InGaZnO<sub>4</sub> (amorphous, low density, 4.75 g/cm³), O atom (bonded to 2 Ga and 1 Zn at 1.80 to 2.01 Å), non-defective cell, melt-quench realization 4 by HSE06 on r2SCAN geometries (remark: such values missed their lab check; a learned potential made the glass) → ¹⁷O NMR quadrupolar coupling parameter C_Q 4.07 MHz